{"formula": "hexagonal Al₂NiTi₆", "sg": "P6̄2m", "xc": "r2SCAN", "reflectance (450 nm) [%]": 52, "reflectance (550 nm) [%]": 54, "reflectance (633 nm) [%]": 53, "reflectance (650 nm) [%]": 54}
{"formula": "monoclinic Zn₄Mg₂Sr₃", "sg": "C2/m", "xc": "r2SCAN", "reflectance (450 nm) [%]": 62, "reflectance (550 nm) [%]": 72, "reflectance (633 nm) [%]": 69, "reflectance (650 nm) [%]": 69}
{"formula": "tetragonal AlIr₂NbLa", "sg": "I4̄m2", "xc": "r2SCAN", "reflectance (450 nm) [%]": 46, "reflectance (550 nm) [%]": 46, "reflectance (633 nm) [%]": 49, "reflectance (650 nm) [%]": 50}
{"formula": "orthorhombic Ga₃RhHf₄", "sg": "Pmm2", "xc": "r2SCAN", "reflectance (450 nm) [%]": 46, "reflectance (550 nm) [%]": 48, "reflectance (633 nm) [%]": 54, "reflectance (650 nm) [%]": 55}
{"formula": "hexagonal Co₆UGe₆", "sg": "P6/mmm", "xc": "r2SCAN", "reflectance (450 nm) [%]": 47, "reflectance (550 nm) [%]": 47, "reflectance (633 nm) [%]": 47, "reflectance (650 nm) [%]": 47}
{"formula": "rhombohedral Ga₄Rh₂NiY", "sg": "R3̄m", "xc": "r2SCAN", "reflectance (450 nm) [%]": 41, "reflectance (550 nm) [%]": 49, "reflectance (633 nm) [%]": 55, "reflectance (650 nm) [%]": 55}
{"formula": "rhombohedral SnNi₈Sc₃", "sg": "R3m", "xc": "r2SCAN", "reflectance (450 nm) [%]": 57, "reflectance (550 nm) [%]": 58, "reflectance (633 nm) [%]": 59, "reflectance (650 nm) [%]": 60}
{"formula": "orthorhombic Sn₂AuCa", "sg": "Cmcm", "xc": "r2SCAN", "reflectance (450 nm) [%]": 59, "reflectance (550 nm) [%]": 54, "reflectance (633 nm) [%]": 54, "reflectance (650 nm) [%]": 54}